Within CCSD(T)//ωB97X-D3(BJ), the gas-phase dissociative ionization e⁻ + Ru(CO)(N2) → Ru(N2)⁺ + CO + 2 e⁻ (remark: not checked against measurements; a large triples correction) is found to have a thermochemical threshold at 0 K of 9.21 eV.
Fe on Hf's site in monoclinic HfO2 (P21/c) (charge 0, spin 2, about C1 symmetry, nucleus: O with 1 Fe at 1.89 Å and 2 Hf at 2.08 to 2.09 Å, 1.89 Å from the atom with the most spin) was studied in HSE06 (remark: the ground state is unsure), where its ¹⁷O isotropic hyperfine coupling constant equals -4.53 MHz, its anisotropic ¹⁷O hyperfine coupling constant b (A∥ = a + 2b) equals 4.84 MHz, its nuclear quadrupole coupling constant of ¹⁷O equals -6.58 MHz, its EFG asymmetry (Vxx − Vyy)/Vzz equals 0.27, its site spin magnetisation (Voronoi-cell integration) equals -0.062 electrons and its s-orbital spin population in the atom's PAW sphere equals 0.001 electrons.
Within r2SCAN, shear displacement of 1/3[2-1-10] across the (0001) slip plane in BeO (beryllium oxide) (P6_3mc, No. 186) (shuffle set) (remark: not checked against measurements) is found to have an unstable stacking fault energy γ_usf with in-plane relaxation also allowed of 2716 mJ/m² and a normalized displacement at the GSFE curve maximum, with sideways relaxation also allowed of 0.5.
Within r2SCAN+rVV10, wurtzite AlN with Mg on 16.7% of the cation sites and V on 8.33% of the cation sites (stress-free, one quasi-random Al36Mg8V4N48 cell) is found to have a mean net Bader charge of Al of 2.50 e, a mean net Bader charge of Mg of 1.70 e, a mean net Bader charge of V of 2.00 e and a mean net Bader charge of N of -2.32 e.
Within rev-vdW-DF2, the Rh_5 cluster on a 1T-PtSe2 monolayer (without surface reaction) (remark: the same calculation in r2SCAN+rVV10 missed its lab check; rests on an intact structure that is metastable against reacting with the surface; the flat form isn't level) is found to have an energy of the heaped or upright form less the flat-lying form of -0.56 eV.
Within PBE0-D3(BJ)/SMD//B3LYP-D4, the aqueous reaction H3PO4 + [Si(OH)3(OB(OH)3)]⁻ → Si(OH)3(OP(O)(OH)2) + [B(OH)4]⁻ (in pure water, 1 M undissociated molecules, continuum solvation only) (remark: checked against only a few measurements) is found to have a Gibbs free energy of reaction at 25 °C of 17.7 kJ mol⁻¹.
the decomposition of surface-bound COOH to surface-bound CO2 and hydrogen adatom on Ru(10-15) was studied in harmonic transition-state theory on optB88-vdW//rev-vdW-DF2 (remark: the same calculation in rev-vdW-DF2 missed its lab check on barriers), where its base-10 logarithm of the forward reaction rate constant in s⁻¹ at 200 °C equals 6.6, its base-10 logarithm of the forward reaction rate constant in s⁻¹ at 300 °C equals 7.7, its base-10 logarithm of the forward reaction rate constant in s⁻¹ at 400 °C equals 8.6 and its lg(k_rev/s⁻¹) at 300 °C, site-normalised, unit coverages equals 2.1.
H2O adsorbed on a full inhibitor layer of methoxytrimethylsilane (bound by SiMe3(OMe) → SiC4H11O* + ½ H2; 2.7 per nm²) on W (110), bare (lateral cell area: 1.48 nm²) was studied in optB88-vdW//r2SCAN+rVV10 (remark: r2SCAN+rVV10 missed its lab check on layers' densities and losses; some of the layer's molecules broke further as it was packed), where its adsorption energy for molecular (undissociated) adsorption, negative if favourable equals -0.35 eV.
The point defect Re(Al) in B2 ruthenium aluminide was studied in PBEsol (remark: not checked against measurements), where its V_rel equals 2.1 Å3, its strain derivative of the formation energy under tensile biaxial strain in the (001) plane equals -31 meV/% and its strain derivative of the defect formation energy under uniaxial tension along [100] equals -10 meV/%.
Cu solute at the Σ5(210)[001] STGB in fcc Rh (Γ = 1/0.81 atoms/nm²) was studied in PBEsol (remark: the same calculation in r2SCAN missed its lab check), where its min E_seg vs. substitutional solute in bulk Rh (E_seg < 0: segregation favored) equals -0.27 eV.
An O vacancy (charge +2; 5.9 Å into the amorphous SiO2 from the interface; nearest its centre are O at 2.4 Å, Si at 2.5 Å and Si at 2.6 Å) in a stack of amorphous Al2O3 on amorphous SiO2 was studied in PBEsol on HSE06 geometries (remark: atoms' shifts narrowly missed their lab check; one small model of the interface), where its defect-induced initial-state O 1s CLS of a single atom at 2.4 Å from the centre of the defect equals 3.32 eV, its defect-induced initial-state Si 2p CLS of a single atom at 2.5 Å from the centre of the defect equals 2.97 eV, its defect-induced initial-state Si 2p CLS of a single atom at 2.6 Å from the centre of the defect equals 2.98 eV, its defect-induced initial-state O 1s CLS of a single atom at 2.7 Å from the centre of the defect equals 3.15 eV, its defect-induced O 1s core-level binding energy shift (initial-state approximation, mean of 2 atoms at 2.8 Å from the defect centre) equals 3.08 eV and its defect-induced initial-state O 1s CLS of a single atom at 3.2 Å from the centre of the defect equals 1.37 eV.
Within rev-vdW-DF2, MoO2I2(g) + 2 SiH4(g) → Mo(s) + 2 SiO(g) + 3 H2(g) + 2 HI(g) (remark: this method missed its lab check, putting depositions too far uphill) is found to have an electronic energy change of the reaction, ΔE of 3.19 eV, a reaction Gibbs energy at 200 °C with all gaseous species at partial pressures of 1 bar of 0.54 eV, a reaction Gibbs energy at 300 °C with all gaseous species at partial pressures of 1 bar of 0.04 eV and a reaction Gibbs energy at 400 °C with all gaseous species at partial pressures of 1 bar of -0.46 eV.